Crystal; Space group; Theory; Result
TlAg2AlSe4; I-4, tetragonal; r2SCAN+rVV10; "effective mass of electrons in the (001) plane 0.093 mₑ; me* along c 0.097 mₑ"
Rb4B9S9; P-1, triclinic; r2SCAN; "CB effective mass me* at 16° from the a* direction 1.3 mₑ; electron effective mass at 15° from the c axis 2.3 mₑ; conduction-band effective mass at 7° to the b direction 5.6 mₑ"
ThP2O6F2; P-3m1, trigonal; r2SCAN+rVV10; "effective mass of electrons in the (001) plane 6.6 mₑ; me* along c 11 mₑ"
RbAs4O6At; P6/mmm, hexagonal; r2SCAN+rVV10; "effective mass of electrons in the (001) plane 0.33 mₑ; me* along c 0.97 mₑ"
Cr4OF11; P-1, triclinic; r2SCAN+U; "me* at 3° from the (010) plane normal 13 mₑ; electron effective mass me* at 2° from a 23 mₑ"
Na3TmBi2Se6; C2/m, monoclinic; r2SCAN+rVV10; "electron m* (∥ b) 0.31 mₑ; me* along a 0.32 mₑ; out-of-plane (⊥ ab) electron effective mass m* 11 mₑ"
C11H10Cl2N2O4; P-1, triclinic; r2SCAN+rVV10; "electron effective mass at 21° from [111] 2.1 mₑ; electron effective mass at 20° from [1−1−1] 20 mₑ; electron effective mass at 15° from [01−1] 38 mₑ"
SrZnVF6; P312, trigonal; r2SCAN+U; "effective mass of electrons in the (001) plane 0.56 mₑ; me* along c 0.58 mₑ"